DFT results

We ran r2SCAN on Pb2CGe (space group R3m) and found that its mean density of states in a window of roughly ±0.2 eV centred on E_F is 0.228 states/eV per atom and its average v_F is 5.832 10⁵ m/s.